{"compound": "cyclopentadienyl(cyclo[CCH2CH2CHCHCH2CH2CH])Ir fragment on Ir(100)", "method": "rev-vdW-DF2", "remark": "an adsorbate's ring lies on the surface, and has nearly left its metal", "shortest bond between an Ir atom of the adsorbate and an Ir atom of the surface [angstrom]": 2.66, "minimum bond length from adsorbed-species carbon to surface iridium [angstrom]": 2.06, "maximum C-C bond length within the adsorbate [angstrom]": 1.54, "length of the longest Ir-C bond within the adsorbed species [angstrom]": 2.23}